| Compound | Symmetry | Case | Method | Theoretical band gap [eV] |
|---|---|---|---|---|
| Al4 Ni1 Pd1 Ru4 | #38 | -1% uniaxial deformation along [001] | HSE06 | 0.00 |
| Al1 Ru5 | #189 | - | rev-vdW-DF2 | 0.00 |